First-principles data

When the gas-phase dissociative electron attachment e⁻ + CH3CF=CH2 → CH3CFCH + H⁻ (parent molecule: 2-fluoropropene) is calculated with ωB97M-V//ωB97X-D3(BJ) (remark: not checked against measurements), the thermochemical threshold energy at 0 K is 4.16 eV.
When an added zinc atom in sp²-hybridized amorphous BN (charge +2, mean over cells' lowest sites) is calculated with DFT (r2SCAN) (remark: this method missed its lab check; the glass is a bond-switching model), the distance from Zn to its nearest atom is 1.88 Å.
We ran LAK on r2SCAN geometries on a Ga atom (bonded to 4 O; to 5 O without the defect; 2.35 Å from the defect) at an O vacancy (charge 0; the missing O was bonded to 1 In, 2 Ga and 1 Zn; nearest metals Ga at 1.5 Å, Zn at 1.7 Å, Ga at 2.4 Å, In at 2.5 Å and In at 3.5 Å) in amorphous InGaZnO4 (cooled at 270 K/ps) (remark: such values missed their lab check; a learned potential made the glass) and found that its quadrupole coupling C_Q of ⁷¹Ga is 13.5 MHz.
We ran DFT (r2SCAN) on an In atom (bonded to 6 O; 2.69 Å from the defect) (the higher in coupling of 2 such) at interstitial H (charge +1; as a hydroxyl; nearest metals Zn at 2.2 Å, Ga at 2.5 Å, In at 2.7 Å, In at 2.7 Å and In at 2.7 Å) in amorphous multicomponent oxide with In, Ga and Zn cations in a mole ratio of 5:1:3 (remark: such values missed their lab check, which had only other elements; a learned potential made the glass; the structure isn't a minimum in HSE06) and found that its quadrupole coupling C_Q of ¹¹⁵In is 226 MHz and its field-gradient asymmetry η is 0.77.
When an antiparallel bilayer of GaS on H-MoTe2 midway between AbA BaaB and AbA CbbC stacking (sites lettered from the bottom, anions in capitals, strained to a common lattice) is calculated with DFT-LDA (remark: not checked against measurements), the energy relative to AbA BaaB stacking is 24.70 meV per unit cell, the interlayer spacing between the facing atomic planes is 3.365 Å and the electrostatic potential step (vacuum above minus below) is 3.4 mV.
We ran DFT (r2SCAN) on Ru in P6₃/mmc (in shear on (10-10) along [0001], other stresses relaxed) and found that its strain energy (at 1.4% shear strain) is 1.6 meV/atom, its strain energy (at 3.5% shear strain) is 10.2 meV/atom, its strain energy (at 7% shear strain) is 39.8 meV/atom, its strain energy (at 10.5% shear strain) is 84.9 meV/atom, its strain energy (at 12.2% shear strain) is 111.1 meV/atom and its strain energy (at 14% shear strain) is 138.5 meV/atom.
We ran rev-vdW-DF2 on AlH₂(N(CH₃)₃)* on Pt(111) (remark: a pose with a barely broken bond is lower; some starts fell apart, so it may be short-lived) and found that its net Bader charge on the adsorbate is 0.75 e, its work function change on adsorption (one adsorbate per 1.29 nm²) is -2.42 eV and its highest harmonic wavenumber of the adsorbate is 3050 cm-1.
We ran binary-encounter-Bethe (BEB) theory on Hartree-Fock orbitals with an ωB97M-V threshold on gaseous C2F3 (name: trifluorovinyl radical) (remark: not checked against measurements) and found that its total electron-impact ionization cross section at 12 eV is 0.0757 Å², its total electron-impact ionization cross section at 15 eV is 0.325 Å², its total electron-impact ionization cross section at 20 eV is 0.801 Å², its total electron-impact ionization cross section at 30 eV is 2.39 Å², its total electron-impact ionization cross section at 50 eV is 4.41 Å² and its total electron-impact ionization cross section at 70 eV is 5.30 Å².
We ran r2SCAN+rVV10//rev-vdW-DF2 on the reaction Ir(chd)* + O* → Ir(cyclo[CH2CHCHCHCHCH])* + OH* on Ir(111) (chd: 1,3-cyclohexadiene) (remark: this method puts whole depositions too far uphill) and found that its reaction energy (each species adsorbed separately) is 0.15 eV.
When the reaction Hf(NEtMe)4 → Hf(NEtMe)3* + NEtMe* (Hf(NEtMe)4 = tetrakis(ethylmethylamido)hafnium) at a full inhibitor layer of 3-hexyne (bound by hexyne → C6H9* + ½ H2; 2.7 per nm²) on bare copper(111) (1.48 nm² cell, gas at 10 Pa) is calculated with transition-state theory on optB88-vdW//r2SCAN+rVV10 (remark: not checked against measurements; an unconfirmed saddle; the product can fall back, so it assumes a further step that takes 1 s; with estimated vibrations), the log10 of the net rate per site in s⁻¹, ignoring competing reactions (150 °C) is -25.3, the log10 of the net rate per site in s⁻¹, ignoring competing reactions (250 °C) is -23.1 and the log10 of the net rate per site in s⁻¹, ignoring competing reactions (350 °C) is -22.0.
We ran DFT (r2SCAN) on a Ga atom (neighbours O at 1.82, 1.84, 1.86 and 2.19 Å; nearest metal Ga at 2.90 Å; 2.09 Å from the defect) at an O vacancy (charge +1; the missing O was bonded to 3 Ga; nearest metals Ga at 1.9 Å, Ga at 2.1 Å, Ga at 2.3 Å, Ga at 3.3 Å and In at 3.4 Å) in amorphous InGaO_x (In/Ga = 1/1) (remark: a learned potential made the glass; the structure isn't a minimum in HSE06; it may ionize in a larger cell; this form is never the stable one in HSE06) and found that its net s spin on the atom (in its PAW sphere) is 0.015 electrons, its net p spin on the atom (in its PAW sphere) is 0.018 electrons and its net d spin on the atom (in its PAW sphere) is 0.005 electrons.
We ran optB86b-vdW on a bilayer of α-In2Se3 (fourfold side down) on α-In2Se3 (fourfold side up) in AcBbA CbBaC stacking (sites lettered from the bottom, anions in capitals) (remark: not checked against measurements) and found that its interlayer shear mode of rigid layers is 13.4 cm-1 and its interlayer breathing mode of rigid layers is 20.7 cm-1.